crystal  case  theory  remark  result
encounter complex for gas-phase conversion of AlH(CH3)2 and Zn(C2H5)2 into AlH(C2H5)(CH3) and Zn(C2H5)(CH3) by ligand exchange  spin-zero state  ωB97X-D3(BJ)  -  interatomic distance R(Al-C) for the bond cleaved during the reaction 1.96 angstrom; MBO of the Al–C bond that breaks in the reaction 1.11; interatomic distance R(Zn-C) for the bond cleaved during the reaction 2.26 angstrom; MBO of the Zn–C bond that breaks in the reaction 0.38; Al–C separation for the bond created by the reaction 2.09 angstrom; Mayer bond order for the aluminum–carbon bond established in the course of the reaction 0.67
gaseous Al(CF3)2⁻  singlet, anion of: bis(trifluoromethyl)aluminium  ωB97X-D3(BJ)  -  distance from central Al to ligand C 2.133 angstrom; C-Al-C bond angle 91 °
ligand-exchange pathway from AlH(CH3)2 + Zn(C2H5)2 to AlH(C2H5)(CH3) + Zn(C2H5)(CH3) in the gas phase  -  ωB97X-D3(BJ)  -  reacting Al-C bond length in reactant 1 1.95 angstrom; Mayer bond order (MBO) of the reactive Al–C bond in the first reactant 1.06; q_Hirshfeld(Al) in the first reactant 0.55 e; reacting Zn-C bond distance in reactant 2 1.96 angstrom; MBO(Zn–C) for the reacting bond in the second reactant 0.97; Hirshfeld (stockholder) charge of zinc in the second reactant 0.48 e
intermediate of the gas-phase ligand exchange Ru(C2H5)Cp(CO)2 + AlCl3 → Ru(C2H5)Cl(CO)2 + AlCpCl2  singlet spin state, old bonds retained alongside the new  ωB97X-D3(BJ)  -  Al–C separation for the bond created by the reaction 1.99 angstrom; Mayer bond order for the aluminum–carbon bond established in the course of the reaction 1.07
transition state of the gas-phase silylation Al(CH3CH(CH3)O)(CH3)2 + Si2H6 → Al(CH3CH(CH3)O)(SiH3)(CH3) + SiH3CH3  via the spin-singlet route  ωB97X-D3(BJ)  -  breaking Al–C bond length 2.09 angstrom; breaking-bond Al-C MBO 0.58; breaking Si–Si bond length 2.61 angstrom; Si-Si Mayer bond order (breaking bond) 0.58; r_Al–Si (forming bond) 2.51 angstrom; Mayer bond index for the forming Al-Si bond 0.45
gaseous AlMe3(OH2)⁻  doublet, anion of: aquatrimethylaluminium  ωB97X-D3(BJ)  more diffuse functions might bind the anion more  distance from central Al to ligand C 1.986 angstrom; Al–O interatomic distance 1.953 angstrom; minimum C-Al-C angle 114 °; maximum C–Al–C valence angle 115 °; minimum C-Al-O angle 102 °; θ_max(C–Al–O) 106 °
gaseous AlMe2(NHMe)⁺  doublet, cation of: dimethyl(methylamido)aluminium  ωB97X-D3(BJ)  -  distance from central Al to ligand C 1.918 angstrom; Al–N interatomic distance 1.984 angstrom; C-Al-C bond angle 143 °; minimum C-Al-N angle 108 °; θ_max(C–Al–N) 109 °
the reactant complex of the gas-phase ligand exchange Al(CH3CH(CH3)O)(CH3)2 + BH3 → AlH(CH3CH(CH3)O)(CH3) + BH2CH3  singlet  ωB97X-D3(BJ)  -  interatomic distance R(Al-C) for the bond cleaved during the reaction 1.95 angstrom; MBO of the Al–C bond that breaks in the reaction 1.15; interatomic distance R(B-H) for the bond cleaved during the reaction 1.30 angstrom; MBO of the B–H bond that breaks in the reaction 0.60; Al–H separation for the bond created by the reaction 1.79 angstrom; Mayer bond order for the aluminum–hydrogen bond established in the course of the reaction 0.38